Task: estimate the DFT (PBE) result for AuCuO (space group Cmme) (on the lattice of InCuO).
Answer: ⟨dNN⟩ 2.047 angstrom and average Au-site bond length (2 nearest neighbors) 2.346 angstrom

Q: What does DFT (PBE) give for β-Mn2V2O7 (space group C2/m) (+2.4% uniaxial strain along [010], other dimensions held)?
A: The ⟨dNN⟩ is 1.822 angstrom, the shortest V–neighbor distance in the first coordination shell is 1.747 angstrom and the maximum first-shell bond length around vanadium is 1.808 angstrom.

Q: What does DFT (PBE) give for orthorhombic Cu4CoNiSn2 (space group Amm2) (+2.4% uniaxial strain along [001], other dimensions held)?
A: The ⟨dNN⟩ is 2.589 angstrom, the shortest Cu–neighbor distance in the first coordination shell is 2.529 angstrom and the maximum first-shell bond length around copper is 2.951 angstrom.

Task: estimate the DFT (PBEsol) result for NiAs-type AuSn (+4.5% shear strain between [0001] and [11-20]).
Answer: ⟨dNN⟩ 2.793 angstrom, shortest Au–neighbor distance in the first coordination shell 2.771 angstrom and maximum first-shell bond length around gold 2.910 angstrom